Formula & Symmetry & Case & Functional & Remark & Result \\
\hline
CuZnF5 & C2/c & neutral F vacancy (site 3 of 3), supercell of 28 atoms & r²SCAN & not the ground state & avg. 1NN radial relaxation around the defect (+ outward, − inward) 0.191 Å; maximum host-atom displacement Δr_max 0.360 Å \\
Mg3Sc4Cu & P4/mmm & neutral antisite Mg on the Sc sublattice (13-fold site), supercell of 32 atoms & r²SCAN & - & avg. 1NN radial relaxation around the defect (+ outward, − inward) 0.017 Å; maximum host-atom displacement Δr_max 0.118 Å \\
CdRhF6 & R-3 & neutral Rh vacancy, 32-atom cell & r²SCAN & - & avg. 1NN radial relaxation around the defect (+ outward, − inward) 0.441 Å; maximum host-atom displacement Δr_max 0.454 Å \\
ordered In0.25Al0.75Sb & I-42m & neutral Al vacancy (site 1 of 2), supercell of 32 atoms & r²SCAN & - & avg. 1NN radial relaxation around the defect (+ outward, − inward) -0.183 Å; maximum host-atom displacement Δr_max 0.204 Å \\
CaIn5O8 & F-43m & neutral Ca vacancy, supercell of 56 atoms & r²SCAN & - & avg. 1NN radial relaxation around the defect (+ outward, − inward) 0.062 Å; maximum host-atom displacement Δr_max 0.062 Å \\
VW4CN4 & P3m1 & neutral W vacancy (site 4 of 4), supercell of 40 atoms & r²SCAN & - & avg. 1NN radial relaxation around the defect (+ outward, − inward) 0.050 Å; maximum host-atom displacement Δr_max 0.115 Å \\
ordered Mg0.5Cd0.5S & P3m1 & neutral Mg vacancy (site 1 of 3), supercell of 48 atoms & r²SCAN & - & avg. 1NN radial relaxation around the defect (+ outward, − inward) 0.199 Å; maximum host-atom displacement Δr_max 0.343 Å \\
WMo2VTe8 & P3m1 & neutral Te vacancy (site 4 of 8), supercell of 36 atoms & r2SCAN+rVV10 & - & avg. 1NN radial relaxation around the defect (+ outward, − inward) 0.472 Å; maximum host-atom displacement Δr_max 1.736 Å \\
K2NaBi & P6_3/mmc & neutral K vacancy, supercell of 32 atoms & r²SCAN & - & avg. 1NN radial relaxation around the defect (+ outward, − inward) -0.151 Å; maximum host-atom displacement Δr_max 0.521 Å \\
SnN2 & Pa-3 & neutral N vacancy, supercell of 24 atoms & r²SCAN & - & avg. 1NN radial relaxation around the defect (+ outward, − inward) -0.030 Å; maximum host-atom displacement Δr_max 0.053 Å \\
ordered Cd0.25Zn0.75S0.75Se0.25 & P3m1 & neutral antisite Zn on the Cd sublattice (next to 4 S), supercell of 48 atoms & r²SCAN & - & avg. 1NN radial relaxation around the defect (+ outward, − inward) -0.163 Å; maximum host-atom displacement Δr_max 0.195 Å \\
Ni3Cu2Al & P-3 & neutral Al vacancy, supercell of 36 atoms & r²SCAN & - & avg. 1NN radial relaxation around the defect (+ outward, − inward) -0.041 Å; maximum host-atom displacement Δr_max 0.082 Å \\
CaPtZnAl2 & I4mm & neutral Pt vacancy, supercell of 25 atoms & r²SCAN & - & avg. 1NN radial relaxation around the defect (+ outward, − inward) -0.024 Å; maximum host-atom displacement Δr_max 0.165 Å \\
Al4CN2O & I-42m & neutral antisite C on the N sublattice, supercell of 40 atoms & r²SCAN & - & avg. 1NN radial relaxation around the defect (+ outward, − inward) 0.049 Å; maximum host-atom displacement Δr_max 0.069 Å \\
TaW8 & I4/mmm & neutral W vacancy (next to 2 Ta and 6 W), supercell of 27 atoms & r²SCAN & - & avg. 1NN radial relaxation around the defect (+ outward, − inward) -0.029 Å; maximum host-atom displacement Δr_max 0.080 Å \\
Pd3Au4Bi & I4/mmm & neutral Au vacancy, supercell of 32 atoms & r²SCAN & - & avg. 1NN radial relaxation around the defect (+ outward, − inward) -0.047 Å; maximum host-atom displacement Δr_max 0.337 Å \\
Au7AgGa2Sb2 & I4/mmm & neutral Au vacancy (6-fold site), supercell of 24 atoms & r²SCAN & - & avg. 1NN radial relaxation around the defect (+ outward, − inward) -0.212 Å; maximum host-atom displacement Δr_max 1.045 Å \\
ordered Ga0.8Al0.2As0.4Sb0.6 & Cm & neutral antisite Ga on the Sb sublattice (site 2 of 3), supercell of 30 atoms & r²SCAN & - & avg. 1NN radial relaxation around the defect (+ outward, − inward) -0.161 Å; maximum host-atom displacement Δr_max 0.172 Å \\
Zr2FeAl3 & R-3m & neutral antisite Zr on the Fe sublattice, supercell of 24 atoms & r²SCAN & doubtful: the result may have an error that comes from the set-up or the analysis & avg. 1NN radial relaxation around the defect (+ outward, − inward) 0.130 Å \\
ordered GeSe0.4Te0.6 & Cm & neutral Ge vacancy (site 4 of 5), supercell of 30 atoms & r²SCAN & - & avg. 1NN radial relaxation around the defect (+ outward, − inward) 0.015 Å; maximum host-atom displacement Δr_max 0.187 Å \\
Ni2CuAl3 & P2_1/m & neutral Cu vacancy, supercell of 24 atoms & r²SCAN & - & avg. 1NN radial relaxation around the defect (+ outward, − inward) -0.025 Å; maximum host-atom displacement Δr_max 0.114 Å \\
HfNbPtS6 & P3m1 & neutral antisite Pt on the Nb sublattice, supercell of 36 atoms & r2SCAN+D3(BJ) & - & avg. 1NN radial relaxation around the defect (+ outward, − inward) -0.051 Å; maximum host-atom displacement Δr_max 0.273 Å \\
ordered Sc0.125In0.875N & C2/m & neutral N vacancy (site 1 of 4), supercell of 32 atoms & r²SCAN & - & avg. 1NN radial relaxation around the defect (+ outward, − inward) 0.008 Å; maximum host-atom displacement Δr_max 0.157 Å \\
Sc4IrZn3 & P4/mmm & neutral Sc-on-Zn antisite (site 1 of 3), 32-atom cell & r²SCAN & - & avg. 1NN radial relaxation around the defect (+ outward, − inward) 0.100 Å; maximum host-atom displacement Δr_max 0.111 Å \\